First-principles data

| formula | space group | functional | remark | energy of formation [eV per atom] |
|---|---|---|---|---|
| BaCoAgIn2 | I4mm | LAK | doubtful: it includes the strain energy of another functional's geometry | 0.02 |
| Ti₂TaCo₃ | #123 | LDA | - | -0.39 |